DFT results

According to r2SCAN, tetragonal AsCsMg (space group P4/nmm) has a volume of 31.1 Å³ per atom.